{"formula": "the aqueous cleavage of the Si-N bond of Si(NH2)2F-NHSiH3 (a cluster model of silicon nitride) by acid hydrolysis with H3O⁺", "case": "2 further explicit waters, etchant at 1 mol/L, associative path", "xc": "ωB97M-V/C-PCM//B3LYP-D4", "remark": "this method missed its lab check; probably overstates the barrier, as another protonated group would leave first; another path, with a much lower barrier, may be taken instead; ωB97M-V's Si-N barriers are far below those from measured etch rates", "Gibbs energy barrier at 25 °C (largest rise from the reactants or any minimum reached first) [kJ/mol]": 45.7, "log10 of the Eyring rate per bond in s⁻¹ (25 °C, 1 mol/L of etchant)": 4.8}
{"formula": "aqueous germanium–hydrogen bond oxidation in the GeH(SiH3)(OH)–H cluster model of SiGe with HO2⁻ as the oxidizing agent", "case": "microsolvated by 3 additional H2O, c(etchant) = 1 mol/L, oxidation in multiple steps", "xc": "r2SCAN-D4/SMD//B3LYP-D4", "remark": "this method missed its lab check; ωB97M-V's barriers for Ge and SiGe are far above those from measured etch rates", "Gibbs energy barrier at 25 °C (largest rise from the reactants or any minimum reached first) [kJ/mol]": 68.3, "log10 of the Eyring rate per bond in s⁻¹ (25 °C, 1 mol/L of etchant)": 0.8}
{"formula": "acid attack by H3O⁺ on the phosphosilicate glass (PSG) model cluster SiF3-OPO(OH)2 in water with hydrolysis of the Si–O bond", "case": "associative pathway, 3 additional explicit waters, etchant concentration 1 mol/L", "xc": "LC-ωPBE-D3(BJ)/SMD//B3LYP-D4", "remark": "this method missed its lab check; probably too high, as the hydronium must stay beside the bond", "Gibbs energy barrier at 25 °C (largest rise from the reactants or any minimum reached first, even off the path) [kJ/mol]": 36.2, "log10 of the Eyring rate per bond in s⁻¹ (25 °C, 1 mol/L of etchant)": 6.5}
{"formula": "wet-chemical oxidation of the germanium–silicon bond in GeF3–SiH3 (SiGe cluster model) by aqueous peracetic acid", "case": "microsolvated by 3 additional H2O, c(etchant) = 1 mol/L, oxidation in multiple steps", "xc": "ωB97M-V/C-PCM//B3LYP-D4", "remark": "this method missed its lab check; ωB97M-V's barriers for Ge and SiGe are far above those from measured etch rates", "Gibbs energy barrier at 25 °C (largest rise from the reactants or any minimum reached first) [kJ/mol]": 80.1, "log10 of the Eyring rate per bond in s⁻¹ (25 °C, 1 mol/L of etchant)": -1.2}
{"formula": "the aqueous cleavage of the Si-N bond of Si(NH2)3-NHSiH3 (a cluster model of silicon nitride) by HF with H3PO4", "case": "3 further explicit waters, etchant at 1 mol/L, its parts already together, associative path", "xc": "PBE0-D3(BJ)/SMD//B3LYP-D4", "remark": "this method missed its lab check; probably overstates the barrier, as another protonated group would leave first; ωB97M-V's Si-N barriers are far below those from measured etch rates", "Gibbs energy barrier at 25 °C (largest rise from the reactants or any minimum reached first, even off the path) [kJ/mol]": 94.1, "log10 of the Eyring rate per bond in s⁻¹ (25 °C, 1 mol/L of preassociated etchant)": -3.7}
{"formula": "breaking of the Si–C bond in Si(OH)3-CH2SiH3 (model cluster for SiC or SiCO) by aqueous HF", "case": "no further explicit waters, etchant at 1 mol/L, an alternative to the lowest path found, direct path with no adduct", "xc": "ωB97M-V/SMD//B3LYP-D4", "remark": "this method missed its lab check", "Gibbs energy barrier at 25 °C (largest rise from the reactants or any minimum reached first) [kJ/mol]": 160.0}
{"formula": "Si-Si bond cleavage in Si(SiH3)2(OH)-SiH3 (a cluster model of silicon) by F⁻ in aqueous solution", "case": "associative pathway, 3 additional explicit waters, etchant concentration 1 mol/L", "xc": "ωB97M-V/C-PCM//B3LYP-D4", "remark": "this method missed its lab check", "Gibbs energy barrier at 25 °C (largest rise from the reactants or any minimum reached first) [kJ/mol]": 59.4, "log10 of the Eyring rate per bond in s⁻¹ (25 °C, 1 mol/L of etchant)": 2.4}
{"formula": "cleavage of the Si–O bond in Si(CH3)(OH)2-OSiH3, a molecular model of low-k organosilicate glass, by aqueous H2SO4", "case": "extra explicit H2O: 3, etchant: 1 mol/L, preassociated, mechanism: associative, path: alternative to lowest found", "xc": "LC-ωPBE-D3(BJ)/SMD//B3LYP-D4", "remark": "this method missed its lab check", "Gibbs energy barrier at 25 °C (largest rise from the reactants or any minimum reached first) [kJ/mol]": 83.8}